Al3Pt3PdGe [P1] | PW91 (remark: doubtful: it includes the strain energy of another functional's geometry) | formation energy referenced to the R3 phases of Pd4Al3Ge and Pt4Al3Ge: -9.467 meV per atom